First-principles data

Formula  Symmetry  Method  Result
NiZn2Al  P3m1  DFT (r2SCAN)  density 6.59 g/cm³; ΔE vs. competing phases 80 meV atom⁻¹; cohesive energy 3.08 eV per atom; electronic density of states at the Fermi level N(E_F) 0.25 per eV per atom
Fe3Ni3La5O18  Cm  r²SCAN+U  density 6.50 g/cm³; ΔE vs. competing phases 53 meV atom⁻¹; electronic density of states at the Fermi level N(E_F) 0.13 per eV per atom
NbGaCoS4  P2/m  r²SCAN+rVV10  density 4.84 g/cm³; ΔE vs. competing phases 63 meV atom⁻¹; cohesive energy 4.77 eV per atom; electronic density of states at the Fermi level N(E_F) 0.10 per eV per atom
PdCo2S4  Imma  DFT-PBEsol  density 5.64 g/cm³; ΔE vs. competing phases 54 meV atom⁻¹; electronic density of states at the Fermi level N(E_F) 0.51 per eV per atom
OsLaP  P4/nmm  r²SCAN+rVV10  density 9.24 g/cm³; ΔE vs. competing phases 317 meV atom⁻¹; cohesive energy 6.35 eV per atom; electronic density of states at the Fermi level N(E_F) 0.12 per eV per atom
Cs2GeSi  P23  DFT (r2SCAN)  density 3.80 g/cm³; ΔE vs. competing phases 5 meV atom⁻¹; cohesive energy 2.72 eV per atom
NdScB6H24  Fm-3  r²SCANh  density 1.43 g/cm³; ΔE vs. competing phases -1 meV atom⁻¹
Ir2CrTi  I4/mmm  DFT (r2SCAN)  density 14.05 g/cm³; ΔE vs. competing phases 34 meV atom⁻¹; cohesive energy 6.21 eV per atom; electronic density of states at the Fermi level N(E_F) 0.61 per eV per atom
Nb2Sn2O5  Immm  r²SCAN+rVV10  density 4.83 g/cm³; ΔE vs. competing phases 278 meV atom⁻¹; cohesive energy 5.86 eV per atom; electronic density of states at the Fermi level N(E_F) 0.29 per eV per atom
MoIn2O5  P1  r²SCAN+U  density 6.75 g/cm³; ΔE vs. competing phases 76 meV atom⁻¹
RuNb2MgSe6  P2/m  r²SCAN+rVV10  density 6.56 g/cm³; ΔE vs. competing phases 90 meV atom⁻¹; cohesive energy 4.74 eV per atom; electronic density of states at the Fermi level N(E_F) 0.20 per eV per atom
CuPdO2  Cmme  r²SCAN+U  density 7.21 g/cm³; ΔE vs. competing phases 17 meV atom⁻¹